First-principles data

We ran r²SCAN on orthorhombic Sc<sub>6</sub>Co<sub>3</sub>In<sub>2</sub>Ga [Cmmm, orthorhombic] (remark: doubtful) and found that its shear modulus (Hill average) is 53.54 GPa, its Young's modulus (Hill average) is 133.2 GPa, its highest zone-centre vibration of the computed cell is 268.1 cm⁻¹, its energy of mixing from Sc2CoIn and Sc2CoGa in the P4/mmm structure is 12.35 meV/atom, its Poisson's ratio (Hill average) is 0.244 and its longitudinal speed of sound in a polycrystal is 5.323 km/s.
We ran rVV10 on monoclinic arsenic(III) selenide [C2/m, monoclinic] (uniaxially strained by -1.5% along [010]) (remark: without LO-TO splitting) and found that its top optical phonon is 230 cm⁻¹.
In experiments on unstrained Co (P63/mmc), the ordered moment is 1.72 μB (for Co, 0 K, neutron diffraction). We ran GGA-PBEsol on α-cobalt metal [P6<sub>3</sub>/mmc, hexagonal] (uniaxially strained by -1% along [1-100]) and found that its density of states within about 0.2 eV of the Fermi level is 0.847 states/eV per atom, its spin polarisation near the Fermi level is -61.96 %, its largest spin moment on one atom is 1.625 μB, its energy relative to the unstrained cell is 1.081 meV/atom and its uniaxial stress, positive in tension is -3.177 GPa.
We ran AM05 on trigonal GeSi<sub>10</sub>C [P3m1, trigonal] and found that its bulk modulus is 95 GPa.